When an O atom (bonded to 2 In and 1 Ga; 3.14 Å from the defect) at interstitial H (charge -1; as a hydroxyl; nearest metals Ga at 2.6 Å, In at 2.9 Å, In at 3.0 Å, Ga at 3.8 Å and Zn at 3.8 Å) in low-density non-crystalline InGaZnO<sub>4</sub> (mass density 4.75 g/cm³) is calculated with DFT (r2SCAN) (remark: not checked against measurements; a learned potential made the glass; metals trap two of the electrons, and in HSE06 such forms are almost never as stable as charge +1; without the cell's charged background, about 0.2 eV higher per unit of positive charge; with the core hole its sign may differ), the ΔE<sub>B</sub>(O 1s, initial state) with respect to the pristine-film O average is -0.20 eV and the initial-state contribution to the O 1s binding energy shift, referenced to the same atom with no defect present is -0.36 eV.